Calculated properties

DFT (LDA) run on CaAg2In5 (Immm, no. 71) finished: N(E) within ~0.4 eV of EF = 0.325 states/eV per atom
DFT-r2SCAN run on Ba2MoCrO6 (Fm-3m, no. 225), Al_{Mo}, 1-in-4 replacement finished: N(E) within ~0.4 eV of EF = 0.101 states/eV per atom, spin polarization near EF = -86.31 %, total magnetization of the cell = 11 μB, max. atomic spin moment ms = 2.447 μB
r2SCAN+D3(BJ)-ATM run on Ti6RuSi11 (P1, no. 1), two solute atoms near each other finished: N(E) within ~0.4 eV of EF = 0.446 states/eV per atom
DFT-r2SCAN run on tetragonal ZnV2O4, Ta_{V}, 1-in-8 replacement (remark: not the ground state) finished: N(E) within ~0.4 eV of EF = 0.300 states/eV per atom, spin polarization near EF = 96.87 %, total magnetization of the cell = 16 μB, max. atomic spin moment ms = 2.000 μB
DFT-r2SCAN run on Nb2AlW12 (I4/m, no. 87) finished: N(E) within ~0.4 eV of EF = 0.551 states/eV per atom, formation energy referenced to the I4/m phases of AlW4 and NbW4 = 26.80 meV per atom
DFT-PBEsol run on MgMoPd6 (P4/mmm, no. 123), neutral Mo_{Pd} (next to 2 Mg, 2 Mo and 8 Pd), 32-atom supercell finished: N(E) within ~0.4 eV of EF = 0.637 states/eV per atom
SOGGA run on Ti3Pt (Pm-3n, no. 223) finished: N(E) within ~0.4 eV of EF = 1.209 states/eV per atom
rev-vdW-DF2 run on CrPtPd6 (P4/mmm, no. 123) finished: N(E) within ~0.4 eV of EF = 1.414 states/eV per atom, spin polarization near EF = 29.70 %, max. atomic spin moment ms = 2.807 μB
DFT-r2SCAN run on La6NSe3S2 (C2/m, no. 12), neutral V_{La} (site 1 of 2), 36-atom supercell finished: N(E) within ~0.4 eV of EF = 0.413 states/eV per atom
DFT-PBEsol run on Ti6CoS2 (P31m, no. 157), neutral V_{S}, 27-atom supercell finished: N(E) within ~0.4 eV of EF = 0.937 states/eV per atom
mBEEF run on Sc6Zr3SO2 (C2/m, no. 12) finished: N(E) within ~0.4 eV of EF = 0.848 states/eV per atom
DFT-PBEsol run on CaTcF6 (Fm-3m, no. 225), neutral V_{Ca}, 32-atom supercell (remark: doubtful: the average over energy may be far from the value at the Fermi level itself, and can even change the other way) finished: N(E) within ~0.4 eV of EF = 1.047 states/eV per atom
OFR2 run on LiTcF6 (Fm-3m, no. 225), neutral Tc_{Li}, 32-atom supercell (remark: doubtful: the average over energy may be far from the value at the Fermi level itself, and can even change the other way) finished: N(E) within ~0.4 eV of EF = 0.910 states/eV per atom
N12 run on Pd2Cd5In (P3m1, no. 156) finished: N(E) within ~0.4 eV of EF = 0.318 states/eV per atom
DFT-HSE06 run on MoNiP (Pnma), V substituting for Mo, 1 in 8 finished: N(E) within ~0.4 eV of EF = 0.397 states/eV per atom, spin polarization near EF = 5.85 %, total magnetization of the cell = 4.881 μB, max. atomic spin moment ms = 1.750 μB
DFT-r2SCAN run on MnAl5 (P21/m), neutral Al vacancy (site 4 of 4), 36-atom cell finished: N(E) within ~0.4 eV of EF = 0.400 states/eV per atom, spin polarization near EF = -20.27 %, total magnetization of the cell = 13.32 μB, max. atomic spin moment ms = 2.796 μB
vdW-DF-cx run on La5Pd2Au (I4/mcm) finished: N(E) within ~0.4 eV of EF = 1.172 states/eV per atom
r2SCAN+rVV10 run on IrCuAl2 (Cmme, no. 67), neutral V_{Ir}, 32-atom supercell finished: N(E) within ~0.4 eV of EF = 0.185 states/eV per atom
r2SCAN+SOC run on WTiO4 (I-4m2, no. 119) finished: N(E) within ~0.4 eV of EF = 0.316 states/eV per atom
OFR2 run on Hf2Zr4Nb2CN7 (Cm, no. 8), dopants far apart finished: N(E) within ~0.4 eV of EF = 0.360 states/eV per atom
MS2 run on TiNbCAs (P63mc, no. 186) finished: N(E) within ~0.4 eV of EF = 0.291 states/eV per atom
DFT-PBEsol run on rhombohedral perovskite LaCuO3, Lu_{La}, 1-in-8 replacement finished: N(E) within ~0.4 eV of EF = 0.277 states/eV per atom
DFT-PBEsol run on Sc7Sn2Te2 (Imm2, no. 44) finished: N(E) within ~0.4 eV of EF = 1.128 states/eV per atom
DFT-PBEsol run on La4SiAs2Se (P2/m, no. 10), Bi_{Si}, 1-in-4 replacement (remark: doubtful: the average over energy may be far from the value at the Fermi level itself, and can even change the other way) finished: N(E) within ~0.4 eV of EF = 0.286 states/eV per atom
DFT-r2SCAN run on Ta2Si (I4/mcm, no. 140), Rh_{Ta}, 1-in-16 replacement finished: N(E) within ~0.4 eV of EF = 0.532 states/eV per atom
r2SCAN+SOC run on Ba2SrAg2 (P4/mbm, no. 127) finished: N(E) within ~0.4 eV of EF = 0.762 states/eV per atom
DFT-r2SCAN run on MnFe6Pt2Ni (P4mm, no. 99), Cr_{Fe} (next to 8 Fe and 4 Ni), doped with 16.7% chromium (remark: doubtful) finished: N(E) within ~0.4 eV of EF = 0.814 states/eV per atom, spin polarization near EF = -11.09 %, total magnetization of the cell = 16.04 μB, max. atomic spin moment ms = 3.056 μB
DFT-r2SCAN run on PdNiGa (P4/nmm, no. 129), Zn_{Pd}, 1-in-8 replacement finished: N(E) within ~0.4 eV of EF = 0.491 states/eV per atom
DFT-HSE06 run on SnGe3Si (Imm2, no. 44) finished: N(E) within ~0.4 eV of EF = 0.013 states/eV per atom
DFT-r2SCAN run on Ca2Ru2O7 (I41/amd, no. 141), P_{O} (next to 2 Ru), 1-in-28 replacement finished: N(E) within ~0.4 eV of EF = 0.560 states/eV per atom
r2SCAN+SOC run on V2MoB6 (P6/mmm, no. 191), Mn_{V}, 1-in-6 replacement finished: N(E) within ~0.4 eV of EF = 0.379 states/eV per atom, total magnetization of the cell = 2.853 μB, max. atomic spin moment ms = 3.045 μB, magnitude of the largest atomic orbital magnetic moment = 0.002 μB
GAM run on MnFe5Ge3 (P-31m), Mo substituting for Mn (8-fold site), 1 in 4 finished: N(E) within ~0.4 eV of EF = 0.906 states/eV per atom, spin polarization near EF = -46.47 %, total magnetization of the cell = 48.77 μB, max. atomic spin moment ms = 2.770 μB